Computed values

crystal  system  theory  remark  infrared intensity (per cell, field normal to the surface) [km/mol]
Q³ α-cristobalite SiO$_{2}$(101) surface (4.9 SiOH nm⁻²)  band of the O-H stretch of hydrogen-bonded OH bonded to Hf and Si (one mode per cell) at the reacting site before the step O-HfCl3* + H2Se → O-HfCl2(SeH)* + HCl (earlier: HfCl4 binds at O-H and loses Cl as HCl), 1.6 nm² cell  HSE06-D3(BJ)  not checked against measurements  0.2